First-principles data

Task: estimate the PET-OMAD-S (machine-learned potential) result for monoclinic PtS8Sn2Zr (space group C2/m).
Answer: bulk modulus 38 GPa

Task: estimate the PBEsol result for tetragonal Ag2AlGaS4 (space group I-4).
Answer: bulk modulus 74 GPa

Q: What does PET-OMat-S+D3(BJ) (machine-learned potential) give for tetragonal Ca2CsI6Rb (space group P4/mmm)?
A: The bulk modulus is 17 GPa.

Q: What does CHGNet 0.3.0 (machine-learned potential) give for rhombohedral gallium monophosphide (GaP) (space group R-3m)?
A: The bulk modulus is 59 GPa.
When GaP (cubic, F-43m) is measured, the bulk modulus is 89 GPa.